Computed values

formula & symmetry & system & functional & Fermi velocity averaged over the Fermi surface [×10⁵ m/s] \\
\hline
B4 Lu1 Ru1 & Pbam, No. 55 & r2SCAN-optimized geometry with lattice parameters c < a < b & r2SCAN with spin–orbit coupling & 4.95 \\
Ba1 Cd2 Pt1 & Cmcm, No. 63 & relaxed using the r2SCAN functional, a the shortest axis and b the longest & r2SCAN & 6.16 \\
Mo1 Pt2 Si3 & Pmc2$_1$, No. 26 & relaxed using the r2SCAN functional, a the shortest axis and b the longest & PBEsol & 6.16 \\
AgBiO3 & R-3 & r2SCAN structure & PBEsol & 2.02 \\